DFT results

DFT (LDA) predicts that CaZn3SeTe3 (No. 160) (-1.6% biaxial strain in the (0001) plane) has an energy relative to the unstrained cell of 4.268 meV/atom and a mean in-plane stress, positive in tension of -1.516 GPa. MACE-MPA-0 (machine-learned potential) gives Ag2Au (No. 139) (+2% biaxial strain in the (001) plane) an energy relative to the unstrained cell of 2.801 meV/atom and a mean in-plane stress, positive in tension of 1.133 GPa.